Calculated properties

CCSD(T)//ωB97X-D3(BJ) gives the gas-phase dissociative electron attachment e⁻ + Al(acac) → Al⁻ + acac (acac: acetylacetonato) (remark: not checked against measurements) a thermodynamic threshold energy at 0 K of 4.73 eV.

PBE0-D3(BJ)//ωB97X-D3(BJ) predicts that the gas-phase reaction e + MgCl → Cl⁺ + Mg + 2e (remark: not checked against measurements) has a thermodynamic threshold energy at 0 K of 16.27 eV.

CCSD(T)//ωB97X-D3(BJ) predicts that the formation of the Au(N2)⁺/Cl⁻ ion pair (cation rearranged) in electron collisions with free AuCl(N2) molecules (remark: not checked against measurements) has a thermodynamic threshold energy at 0 K of 8.63 eV.

r²SCAN-D4//ωB97X-D3(BJ) predicts that dissociative electron attachment to gas-phase OsO3F2 yielding O⁻ and OsO2F2 (remark: not checked against measurements) has a thermodynamic threshold energy at 0 K of 2.65 eV.

r²SCAN-D4//ωB97X-D3(BJ) gives the gas-phase ion-pair formation e⁻ + Sb(NH2) → Sb⁺ + NH2⁻ + e⁻ (remark: not checked against measurements; a ground state's spin is unsure; an atom's spin-orbit lowering may be too small) a thermodynamic threshold energy at 0 K of 10.63 eV.

B2GP-PLYP-D3(BJ)//ωB97X-D3(BJ) predicts that the gas-phase dissociative ionization e⁻ + WCl5(PMe3) → WCl4(PMe3)⁺ + Cl + 2 e⁻ (remark: not checked against measurements) has a thermodynamic threshold energy at 0 K of 10.03 eV.

B2GP-PLYP-D3(BJ)//ωB97X-D3(BJ) gives the gas-phase dissociative electron attachment e⁻ + CMe2 → CMe + CH3⁻ (remark: not checked against measurements; a ground state's spin is unsure) a thermodynamic threshold energy at 0 K of 3.48 eV.

ωB97M-V//ωB97X-D3(BJ) predicts that F atom elimination from TiF3(NH3) upon gas-phase electron capture to leave the TiF2(NH3)⁻ anion (remark: not checked against measurements; spin-contaminated) has a thermodynamic threshold energy at 0 K of 5.84 eV.

B2GP-PLYP-D3(BJ)//ωB97X-D3(BJ) gives the gas-phase dissociative ionization e⁻ + Mo(EtCp)(CO)2 → Mo(CO)2⁺ + EtCp + 2 e⁻ (remark: not checked against measurements) a thermodynamic threshold energy at 0 K of 11.78 eV.

ωB97M-V//ωB97X-D3(BJ) gives the gas-phase ion-pair formation e⁻ + SnF2(OH) → SnF2⁺ + OH⁻ + e⁻ (remark: not checked against measurements) a thermodynamic threshold energy at 0 K of 10.92 eV.

r²SCAN-D4//ωB97X-D3(BJ) predicts that the gas-phase reaction e + P(NCO)3 → NCO⁺ + P(NCO)2 + 2e (remark: not checked against measurements) has a thermodynamic threshold energy at 0 K of 15.19 eV.

ωB97M-V//ωB97X-D3(BJ) predicts that dissociative electron attachment to gas-phase YCl3(PH3) yielding Cl⁻ and YCl2(PH3) (remark: not checked against measurements) has a thermodynamic threshold energy at 0 K of 2.18 eV.

PBE0-D3(BJ)//ωB97X-D3(BJ) predicts that the gas-phase dissociative ionization e⁻ + SiCl2(NH2) → SiCl2⁺ + NH2 + 2 e⁻ (remark: not checked against measurements) has a thermodynamic threshold energy at 0 K of 12.29 eV.

B2GP-PLYP-D3(BJ)//ωB97X-D3(BJ) gives the gas-phase dissociative ionization e⁻ + Te(iPr)F → TeF + iPr⁺ + 2 e⁻ (remark: not checked against measurements) a thermodynamic threshold energy at 0 K of 9.47 eV.

B2GP-PLYP-D3(BJ)//ωB97X-D3(BJ) predicts that the gas-phase ion-pair formation e⁻ + La(iPr-fmd)2 → La(iPr-fmd)⁺ (rearranged) + iPr-fmd⁻ + e⁻ (iPr-fmd: N,N'-diisopropylformamidinato) (remark: not checked against measurements) has a thermodynamic threshold energy at 0 K of 7.38 eV.

r²SCAN-D4//ωB97X-D3(BJ) gives the gas-phase reaction e + C2H5Cl → CH2ClCH2⁺ + H + 2e with rearrangement of the fragment ion (parent molecule: chloroethane) a thermodynamic threshold energy at 0 K of 11.77 eV.

PBE0-D3(BJ)//ωB97X-D3(BJ) predicts that the gas-phase dissociative electron attachment e⁻ + InH2(OEt) → InH(OEt)⁻ + H (remark: not checked against measurements) has a thermodynamic threshold energy at 0 K of 1.02 eV.

PBE0-D3(BJ)//ωB97X-D3(BJ) gives the electron-induced dipolar dissociation of gaseous SiOF into F⁻ and SiO⁺ (remark: not checked against measurements) a thermodynamic threshold energy at 0 K of 11.85 eV.

B2GP-PLYP-D3(BJ)//ωB97X-D3(BJ) gives the gas-phase dissociative electron attachment e⁻ + Zr(NMe2)2(OH)2 → Zr(NMe2)2(OH) + OH⁻ (remark: not checked against measurements) a thermodynamic threshold energy at 0 K of 3.71 eV.

r²SCAN-D4//ωB97X-D3(BJ) predicts that dissociative electron capture by IrI to give Ir + I⁻ in the gas phase (remark: not checked against measurements) has a thermodynamic threshold energy at 0 K of -0.25 eV.

ωB97M-V//ωB97X-D3(BJ) predicts that the electron-induced dipolar dissociation of gaseous CCl2BrI into Br⁻ and CCl2I⁺ (remark: not checked against measurements) has a thermodynamic threshold energy at 0 K of 6.73 eV.

r²SCAN-D4//ωB97X-D3(BJ) gives the gas-phase dissociative ionization e⁻ + RuCl(NH2) → Ru(NH2)⁺ + Cl + 2 e⁻ (remark: not checked against measurements) a thermodynamic threshold energy at 0 K of 11.52 eV.

r²SCAN-D4//ωB97X-D3(BJ) gives the gas-phase ion-pair formation e⁻ + nPrOH → CH3CH2CHOH⁺ + H⁻ + e⁻ (parent molecule: 1-propanol) (remark: not checked against measurements) a thermodynamic threshold energy at 0 K of 9.69 eV.

ωB97M-V//ωB97X-D3(BJ) predicts that the gas-phase dissociative electron attachment e⁻ + AlMe(nBu) → AlMe + nBu⁻ (remark: not checked against measurements) has a thermodynamic threshold energy at 0 K of 1.59 eV.

ωB97M-V//ωB97X-D3(BJ) gives Cl atom elimination from GeCl(OH)2 upon gas-phase electron capture to leave the Ge(OH)2⁻ anion (remark: not checked against measurements) a thermodynamic threshold energy at 0 K of 1.75 eV.

CCSD(T)//ωB97X-D3(BJ) gives the electron-induced dipolar dissociation of gaseous (CH2SiH3)2 into H⁻ and SiH3CHCH2SiH3⁺ (parent molecule: 1,4-disilabutane) (remark: not checked against measurements) a thermodynamic threshold energy at 0 K of 10.28 eV.

ωB97M-V//ωB97X-D3(BJ) gives the gas-phase dissociative electron attachment e⁻ + AlMe2(OSiMe3) → AlMe2⁻ + OSiMe3 (remark: not checked against measurements) a thermodynamic threshold energy at 0 K of 5.00 eV.

r²SCAN-D4//ωB97X-D3(BJ) predicts that the gas-phase dissociative electron attachment e⁻ + TaCl3(OEt) → TaCl2(OEt)⁻ + Cl (remark: not checked against measurements) has a thermodynamic threshold energy at 0 K of 3.74 eV.

ωB97M-V//ωB97X-D3(BJ) gives H-atom loss on electron ionization of gaseous IrH(PF3)2 (products: Ir(PF3)2⁺ + H + 2 e⁻) (remark: not checked against measurements) a thermodynamic threshold energy at 0 K of 10.76 eV.

B2GP-PLYP-D3(BJ)//ωB97X-D3(BJ) predicts that the gas-phase ion-pair formation e⁻ + InMe3(NMe3) → InMe3⁻ + NMe3⁺ + e⁻ (remark: not checked against measurements) has a thermodynamic threshold energy at 0 K of 8.39 eV.

PBE0-D3(BJ)//ωB97X-D3(BJ) predicts that the gas-phase dissociative ionization e⁻ + SiMe2 → SiMe⁺ + CH3 + 2 e⁻ (remark: not checked against measurements) has a thermodynamic threshold energy at 0 K of 10.15 eV.

PBE0-D3(BJ)//ωB97X-D3(BJ) gives the gas-phase dissociative ionization e⁻ + Ga(OEt)2 → Ga(OEt) + OEt⁺ (rearranged) + 2 e⁻ (remark: not checked against measurements) a thermodynamic threshold energy at 0 K of 7.84 eV.